Simulation summary

compound  system  method  remark  result
breakdown of CHCCC already adsorbed on molybdenum (110) into CHC* and C2*  -  harmonic transition-state theory on r2SCAN+rVV10//rev-vdW-DF2  the same calculation in rev-vdW-DF2 missed its lab check on barriers  log10 of the rate constant of the forward reaction in s⁻¹ at 200 °C 6.8; log10 of the rate constant of the forward reaction in s⁻¹ at 300 °C 7.9; log10 of the rate constant of the forward reaction in s⁻¹ at 400 °C 8.7; log10 kb (s⁻¹ per site, unit coverages) at 300 °C -1.0
*SiClN(CH3)2 → *N(CH3)2 + *SiCl on the Si-terminated (111) facet of C54-TiSi2  -  harmonic transition-state theory on r2SCAN+rVV10//rev-vdW-DF2  the same calculation in rev-vdW-DF2 missed its lab check on barriers  log10 of the rate constant of the forward reaction in s⁻¹ at 200 °C 6.1; log10 of the rate constant of the forward reaction in s⁻¹ at 300 °C 7.2; log10 of the rate constant of the forward reaction in s⁻¹ at 400 °C 8.0
dissociation of adsorbed cyclo[C(CH2CH3)(SiI2)CHCHCHCH] into adsorbed EtCp and SiI2 on the Si-terminated (111) surface of NiSi2  -  harmonic transition-state theory on r2SCAN+rVV10//rev-vdW-DF2  the same calculation in rev-vdW-DF2 missed its lab check on barriers; a reactant or product has no intact minimum  log10 of the rate constant of the forward reaction in s⁻¹ at 200 °C 3.2; log10 of the rate constant of the forward reaction in s⁻¹ at 300 °C 5.2; log10 of the rate constant of the forward reaction in s⁻¹ at 400 °C 6.6
reaction AlH2(dmap)* → AlH(dmap)* + H* on Al-terminated θ-CuAl2(001)  dmap: 1-dimethylamino-2-propoxide  harmonic transition-state theory on r2SCAN+rVV10//rev-vdW-DF2  the same calculation in rev-vdW-DF2 missed its lab check on barriers  log10 of the rate constant of the forward reaction in s⁻¹ at 200 °C 6.5; log10 of the rate constant of the forward reaction in s⁻¹ at 300 °C 7.7; log10 of the rate constant of the forward reaction in s⁻¹ at 400 °C 8.6; log10 kb (s⁻¹ per site, unit coverages) at 300 °C 10.3; log10 of the reaction probability per gas-surface collision at 300 °C 0.0
the reaction SiHCH3* → CH3* + SiH* on Ru(0001)  -  harmonic transition-state theory on r2SCAN+rVV10//rev-vdW-DF2  the same calculation in rev-vdW-DF2 missed its lab check on barriers; a bond is so stretched that an adsorbate may be little more than its pieces; the barrier may be far too high, as the path may not begin at the reactant's lowest pose  log10 of the rate constant of the forward reaction in s⁻¹ at 200 °C 0.2; log10 of the rate constant of the forward reaction in s⁻¹ at 300 °C 2.3; log10 of the rate constant of the forward reaction in s⁻¹ at 400 °C 3.8
the reaction CH3NHCCH2* → CH2CNHCH2* + H* on Co(0001)  -  harmonic transition-state theory on rev-vdW-DF2  this method missed its lab check on barriers  log10 of the rate constant of the forward reaction in s⁻¹ at 200 °C 4.8; log10 of the rate constant of the forward reaction in s⁻¹ at 300 °C 6.2; log10 of the rate constant of the forward reaction in s⁻¹ at 400 °C 7.2; log10 kb (s⁻¹ per site, unit coverages) at 300 °C 5.2
the reaction Ti(HN(CH3)2)(NH2)(Cp)* → Ti(NH2)(Cp)* + HN(CH3)2* on N/Ti-terminated TiN(100)  -  harmonic transition-state theory on RPBE//rev-vdW-DF2  -  log10 of the rate constant of the forward reaction in s⁻¹ at 200 °C 13.0; log10 of the rate constant of the forward reaction in s⁻¹ at 300 °C 13.1; log10 of the rate constant of the forward reaction in s⁻¹ at 400 °C 13.1; log10 kb (s⁻¹ per site, unit coverages) at 300 °C 8.3
detachment of N(CH3)2 from the Mo center of Mo(N(CH3)2)(NH)* yielding Mo(NH)* and N(CH3)2* on the Mo/N termination of β-Mo2N(001)  -  harmonic transition-state theory on rev-vdW-DF2  this method missed its lab check on barriers  log10 of the rate constant of the forward reaction in s⁻¹ at 200 °C -4.6; log10 of the rate constant of the forward reaction in s⁻¹ at 300 °C -1.6; log10 of the rate constant of the forward reaction in s⁻¹ at 400 °C 0.6
*BH2Cl → *BHCl + *H over Cu(111)  -  harmonic transition-state theory on RPBE//rev-vdW-DF2  -  log10 of the rate constant of the forward reaction in s⁻¹ at 200 °C 9.3; log10 of the rate constant of the forward reaction in s⁻¹ at 300 °C 10.0; log10 of the rate constant of the forward reaction in s⁻¹ at 400 °C 10.5; log10 kb (s⁻¹ per site, unit coverages) at 300 °C 10.9; log10 of the reaction probability per gas-surface collision at 300 °C -4.7
SiIOC(CH3)(CHC(CH3)(O))(ads) → SiOC(CH3)(CHC(CH3)(O))(ads) + I(ads) on NiSi(111) (Ni/Si-terminated)  -  harmonic transition-state theory on RPBE//rev-vdW-DF2  -  log10 of the rate constant of the forward reaction in s⁻¹ at 200 °C 7.3; log10 of the rate constant of the forward reaction in s⁻¹ at 300 °C 8.3; log10 of the rate constant of the forward reaction in s⁻¹ at 400 °C 8.9
reaction AlCpI* → Al(Cp)* + I* on Al/Rh-terminated RhAl(110)  -  harmonic transition-state theory on rev-vdW-DF2  this method missed its lab check on barriers; the barrier may be far too high, as the path may not begin at the reactant's lowest pose  log10 of the rate constant of the forward reaction in s⁻¹ at 200 °C 8.6; log10 of the rate constant of the forward reaction in s⁻¹ at 300 °C 9.5; log10 of the rate constant of the forward reaction in s⁻¹ at 400 °C 10.2; log10 kb (s⁻¹ per site, unit coverages) at 300 °C 3.2
the reaction Ta(CH3)2Cl* → Ta(CH3)2* + Cl* on N-terminated ε-TaN(10-11)  -  harmonic transition-state theory on RPBE//rev-vdW-DF2  -  log10 of the rate constant of the forward reaction in s⁻¹ at 200 °C 10.8; log10 of the rate constant of the forward reaction in s⁻¹ at 300 °C 11.2; log10 of the rate constant of the forward reaction in s⁻¹ at 400 °C 11.5; log10 kb (s⁻¹ per site, unit coverages) at 300 °C 6.2
Rh(CH2CHCH2)(CO)2* → Rh(CH2CHCH2)(CO)* + CO* on Si-terminated RhSi(011) (MnP-type, b < a < c)  -  harmonic transition-state theory on rev-vdW-DF2  this method missed its lab check on barriers  log10 of the rate constant of the forward reaction in s⁻¹ at 200 °C 8.4; log10 of the rate constant of the forward reaction in s⁻¹ at 300 °C 9.3; log10 of the rate constant of the forward reaction in s⁻¹ at 400 °C 10.0; log10 kb (s⁻¹ per site, unit coverages) at 300 °C 6.1; log10 of the reaction probability per gas-surface collision at 300 °C 0.0
Al(C2H5)3* dissociation into Al(C2H5)2* and C2H5* on the Al/Co-terminated CoAl(110) surface  -  harmonic transition-state theory on optB88-vdW//rev-vdW-DF2  the same calculation in rev-vdW-DF2 missed its lab check on barriers; no saddle, as the path falls straight to the products  log10 of the rate constant of the forward reaction in s⁻¹ at 200 °C 13.0; log10 of the rate constant of the forward reaction in s⁻¹ at 300 °C 12.9; log10 of the rate constant of the forward reaction in s⁻¹ at 400 °C 12.8; log10 kb (s⁻¹ per site, unit coverages) at 300 °C 9.2; log10 of the reaction probability per gas-surface collision at 300 °C 0.0
the reaction SiCl2F* → SiCl2* + F* on Si-terminated IrSi(011) (axes b < a < c)  -  harmonic transition-state theory on optB88-vdW//rev-vdW-DF2  the same calculation in rev-vdW-DF2 missed its lab check on barriers  log10 of the rate constant of the forward reaction in s⁻¹ at 200 °C 9.0; log10 of the rate constant of the forward reaction in s⁻¹ at 300 °C 9.6; log10 of the rate constant of the forward reaction in s⁻¹ at 400 °C 10.0; log10 kb (s⁻¹ per site, unit coverages) at 300 °C 5.2
reaction MoBr* + H* → Mo* + HBr* on Si-terminated Mo5Si3(110)  -  harmonic transition-state theory on rev-vdW-DF2  this method missed its lab check on barriers; the saddle is mainly another motion than the bond's breaking  log₁₀(k1/s⁻¹), forward step, per site with θ = 1 for each adsorbed reactant, T = 200 °C -12.9; log₁₀(k1/s⁻¹), forward step, per site with θ = 1 for each adsorbed reactant, T = 300 °C -8.1; log₁₀(k1/s⁻¹), forward step, per site with θ = 1 for each adsorbed reactant, T = 400 °C -4.7; log10 kb (s⁻¹ per site, unit coverages) at 300 °C 12.5
*CH2CCCHCHC → *CHCCCHCHC + *H over Ir(211)  -  harmonic transition-state theory on rev-vdW-DF2  this method missed its lab check on barriers  log10 of the rate constant of the forward reaction in s⁻¹ at 200 °C 7.1; log10 of the rate constant of the forward reaction in s⁻¹ at 300 °C 8.3; log10 of the rate constant of the forward reaction in s⁻¹ at 400 °C 9.2; log10 kb (s⁻¹ per site, unit coverages) at 300 °C 4.2
CH2C(a) → CH2(a) + C(a) on RuSi(110) (CsCl prototype, Ru/Si termination)  -  harmonic transition-state theory on optB88-vdW//rev-vdW-DF2  the same calculation in rev-vdW-DF2 missed its lab check on barriers  log10 of the rate constant of the forward reaction in s⁻¹ at 200 °C -10.0; log10 of the rate constant of the forward reaction in s⁻¹ at 300 °C -6.0; log10 of the rate constant of the forward reaction in s⁻¹ at 400 °C -3.1; log10 kb (s⁻¹ per site, unit coverages) at 300 °C 4.7
CNH* dissociation into NH* and C* on the Al/Sc-terminated Al3Sc(111) surface  -  harmonic transition-state theory on rev-vdW-DF2  this method missed its lab check on barriers  log10 of the rate constant of the forward reaction in s⁻¹ at 200 °C 10.1; log10 of the rate constant of the forward reaction in s⁻¹ at 300 °C 10.6; log10 of the rate constant of the forward reaction in s⁻¹ at 400 °C 11.0
reaction iPr-dad* → 2 CH3CH(CH3)NCH* on Ni(111)  iPr-dad: 1,4-diisopropyl-1,4-diazabutadiene  harmonic transition-state theory on RPBE//rev-vdW-DF2  -  log10 of the rate constant of the forward reaction in s⁻¹ at 200 °C 8.8; log10 of the rate constant of the forward reaction in s⁻¹ at 300 °C 9.6; log10 of the rate constant of the forward reaction in s⁻¹ at 400 °C 10.2; log10 kb (s⁻¹ per site, unit coverages) at 300 °C 5.4; log10 of the reaction probability per gas-surface collision at 300 °C -9.8
loss of one H atom from adsorbed N(CH3)2 to the Co/Si-terminated CoSi(100) surface, leaving CH3NCH2* and H*  -  harmonic transition-state theory on RPBE//rev-vdW-DF2  -  log10 of the rate constant of the forward reaction in s⁻¹ at 200 °C 4.3; log10 of the rate constant of the forward reaction in s⁻¹ at 300 °C 5.8; log10 of the rate constant of the forward reaction in s⁻¹ at 400 °C 6.9; log10 kb (s⁻¹ per site, unit coverages) at 300 °C 8.3
the reaction Sc(CH3NC(CH3)NCH2)(Me-amd)2* → Sc(Me-amd)2* + CH3NC(CH3)NCH2* on Sc/Si-terminated ScSi(010) (axes c < a < b)  Me-amd: N,N'-dimethylacetamidinate  harmonic transition-state theory on optB88-vdW//rev-vdW-DF2  the same calculation in rev-vdW-DF2 missed its lab check on barriers; the program warned about an electronic state  log10 of the rate constant of the forward reaction in s⁻¹ at 200 °C 4.8; log10 of the rate constant of the forward reaction in s⁻¹ at 300 °C 6.0; log10 of the rate constant of the forward reaction in s⁻¹ at 400 °C 6.8; log10 kb (s⁻¹ per site, unit coverages) at 300 °C 2.7
the reaction MoO2* → MoO* + O* on Si-terminated Mo3Si(110)  -  harmonic transition-state theory on optB88-vdW//rev-vdW-DF2  the same calculation in rev-vdW-DF2 missed its lab check on barriers  log10 of the rate constant of the forward reaction in s⁻¹ at 200 °C 0.2; log10 of the rate constant of the forward reaction in s⁻¹ at 300 °C 2.4; log10 of the rate constant of the forward reaction in s⁻¹ at 400 °C 4.0; log10 kb (s⁻¹ per site, unit coverages) at 300 °C 9.4
elementary step Al(CH3)2Cl2* + * → Al(CH3)Cl2* + CH3* on Al-terminated RuAl(100)  -  harmonic transition-state theory on RPBE//rev-vdW-DF2  -  log10 of the rate constant of the forward reaction in s⁻¹ at 200 °C 11.8; log10 of the rate constant of the forward reaction in s⁻¹ at 300 °C 12.2; log10 of the rate constant of the forward reaction in s⁻¹ at 400 °C 12.5; log10 kb (s⁻¹ per site, unit coverages) at 300 °C 6.1